DFT-r2SCAN predicts that Zr2MgSc (Pmm2) has a ΔE_f of 0.0 eV/atom.
DFT-r2SCAN predicts that Pu2CrNaN4 (Cmcm) has a ΔE_f of -1.0 eV/atom.
r2SCAN+rVV10 gives K2N2Se (C2/c) a ΔE_f of -0.8 eV/atom.
DFT-r2SCAN gives MnAs2 (C2/m) a ΔE_f of -0.1 eV/atom.
r2SCAN+rVV10 predicts that Rb3Ce3CdS8 (R-3m) has a ΔE_f of -1.8 eV/atom.
DFT-r2SCAN predicts that SnZn5La2 (Cmcm) has a ΔE_f of -0.5 eV/atom.
DFT-r2SCAN predicts that Sn2Pt9Mg (P4/mmm) has a ΔE_f of -0.5 eV/atom.
DFT-r2SCAN gives Sr6NiPd (P-31c) a ΔE_f of -0.2 eV/atom.
DFT-r2SCAN gives ZrPdF6 (Fm-3m) a ΔE_f of -3.0 eV/atom.
DFT-r2SCAN gives Pt2NiV (P4/mmm) a ΔE_f of -0.5 eV/atom.
DFT-r2SCAN predicts that AlPtY2 (P2_1/m) has a ΔE_f of -0.9 eV/atom.
DFT-r2SCAN gives TaZnBa2O6 (Fm-3m) a ΔE_f of -2.7 eV/atom.